Calculated properties

Formula	Space group	Theory	Mixing energy relative to CaMg₂Zn₄ and CaIn₂Zn₄ in the I4/mmm structure [meV per atom]
Ca2Mg3InZn8	P-4m2	DFT-r2SCAN	-32.01